First-principles data

NbCoBe4 (space group Cmmm)
functional: r²SCAN
mass density: 5.22 g/cm³
cohesive energy: 4.59 eV per atom
density of states at the Fermi energy: 0.40 per eV per atom